| Formula | Symmetry | System | Theory | Electrical resistivity at 300 K [micro-ohm cm] |
|---|---|---|---|---|
| SrAu2Al2 | I4/mmm, tetragonal | - | r²SCAN | 16.2 |
| Y2Ni2Si | Immm, orthorhombic | at the lattice parameters of Sc2Ni2Si | GGA-PBEsol | 26.2 |
| Nb2TaMo3 | Cmm2 | - | GGA-PBEsol | 8.5 |
| W2CSi | Imm2, orthorhombic | - | r²SCAN | 30.1 |